DFT (PBEsol) run on Sc₂In₂GaN₅ in R3̄m finished: lowest zone-center optical phonon frequency (negative if imaginary) = 77.96 cm^-1, direction-averaged optical dielectric constant = 9.390, directionally averaged long-wavelength refractive index = 3.064